Simulation summary

Q: What does PBE0@PBE give for rhombohedral zinc silicon nitride (R3m) ((0001) plane strained biaxially by +1.5%, remaining dimensions unchanged)?
A: The theoretical minimum direct band gap is 2.569 eV.

Q: What does WC give for TiVO4 (Pmn21) (remark: doubtful: it includes the strain energy of another functional's geometry)?
A: The structural energy difference relative to the I4̄m2 form is 5.01 meV atom⁻¹.

Task: estimate the DFT (PBE) result for monoclinic TaNbO₅ (Pm).
Answer: theoretical band gap 1.56 eV

Task: estimate the MACE-MPA-0 (machine-learned potential) result for RuCu (P4/mmm).
Answer: elastic tensor component C44 113.4 GPa, ν_VRH 0.365, polycrystalline longitudinal elastic wave velocity v_l 5.199 km/s, transverse acoustic velocity v_T in polycrystalline form 2.396 km/s and Debye temperature from elastic constants 341.9 K

Q: What does PBE+D3(BJ) give for trigonal TiZrS₂Se₂ (P3̄m1) (remark: doubtful)?
A: The mean density of states in a window of roughly ±0.2 eV centred on E_F is 0.237 states/eV per atom.

Q: What does DFT (PBE) give for monoclinic GaAlAsSb (Cm)?
A: The atomic volume is 26.7 Å^3/atom.

Q: What does PET-OMat-S+D3(BJ) (machine-learned potential) give for cubic K₂AgGaF₆ (Fm3̄m) (fixed K₂AgInF₆ cell) (remark: without LO-TO splitting)?
A: The highest-frequency Γ mode without LO–TO splitting is 472 cm^-1.

Q: What does DFT (PBE) give for orthorhombic LiRh₃ (Imm2) ((100) biaxial strain, ε = -1.6%)?
A: The atomic volume is 13.3 Å^3/atom.